Calculated properties

With r2SCAN+rVV10, we obtain for a C atom (bonded to H and 2 C; one of 2 alike) of intact adsorbed benzene on p(2×2) asymmetric-dimer reconstruction of clean Si(100) (θ = 0.85 nm⁻²) a carbon–hydrogen bond length of 1.08 Å, a minimum C–C bond length of 1.34 Å, a maximum C–C bond length of 1.49 Å and a Δz above the uppermost heavy atom of the adsorbate-free surface of 2.4 Å.
Calculations on gaseous ClO⁺ (triplet, cation of: chlorine monoxide) with ωB97X-D3(BJ) yield an interatomic distance d(O-Cl) of 1.466 Å.